compound	case	functional	remark	initial-state Al 2p binding-energy shift caused by the defect (one atom 2.0 Å from the defect's centre) [eV]	initial-state O 1s binding-energy shift caused by the defect (one atom 2.0 Å from the defect's centre) [eV]	initial-state Al 2p binding-energy shift caused by the defect (one atom 2.1 Å from the defect's centre, the lower in value of 2 sorts there) [eV]	initial-state Al 2p binding-energy shift caused by the defect (one atom 2.1 Å from the defect's centre, the higher in value of 2 sorts there) [eV]	initial-state O 1s binding-energy shift caused by the defect (one atom 2.1 Å from the defect's centre) [eV]	initial-state O 1s binding-energy shift caused by the defect (one atom 2.3 Å from the defect's centre) [eV]
a-Al2O3/a-InGaZnO4 stack	O vacancy (charge +2; 4.3 Å into the amorphous Al2O3 from the interface; nearest its centre are Al at 2.0 Å, O at 2.0 Å and Al at 2.1 Å) in a stack	PBEsol on HSE06 geometries	atoms' shifts narrowly missed their lab check; one small model of the interface; includes a wider rearrangement of the stack	0.71	0.41	0.56	0.94	1.46	0.95